Simulation summary

formula, space group, system, theory, remark, specific surface energy [J m-2]
Pt8Al intermetallic, "I4/mmm, tetragonal", "(100)-oriented surface, 8.3 Å film", r2SCAN, -, 2.2
Hf6CuAs2, P-62m, "(10-10) surface, 19.0 Å film", HSE06, doubtful: it includes the strain energy of another functional's geometry, 1.8
PtCu4 intermetallic, "I4/mmm, tetragonal", "(110)-oriented surface, 3.9 Å film", PBEsol, -, 2.0
T-yttrium niobate(001) surface, -, 13.6 Å film, LDA, doubtful: it includes the strain energy of another functional's geometry, 1.1
Y2Ag2Sn intermetallic, "P4/mbm, tetragonal", "(100)-oriented surface, 11.4 Å film", PBEsol, -, 1.2
MgCu2Se2, R-3m, "(11-20) surface, 15.7 Å film", optB86b-vdW, doubtful: it includes the strain energy of another functional's geometry, 0.6
MgAg2GeSe4, I-4, "(100) surface, 8.9 Å film", HISS, doubtful: it includes the strain energy of another functional's geometry, 0.6
Y2CoZn intermetallic, "P4/mmm, tetragonal", "(110)-oriented surface, 7.2 Å film", HSEsol, doubtful: it includes the strain energy of another functional's geometry, 1.4
Co2Pt intermetallic, "I4_1/amd, tetragonal", "(001)-oriented surface, 5.5 Å film", PBEsol+SOC, -, 2.4
Cs2TcBr4I2, I4/mmm, "(100) surface, 3.9 Å film", r2SCAN, -, 0.1
CaYPt2 intermetallic, "Amm2, orthorhombic", "(110)-oriented surface, 10.0 Å film", HSE06, doubtful: it includes the strain energy of another functional's geometry, 0.9
Cu2 Se1 Sn1 Te3 Zn1(010) surface, "Cm, monoclinic", 8.5 Å film, LDA, doubtful: it includes the strain energy of another functional's geometry, 0.6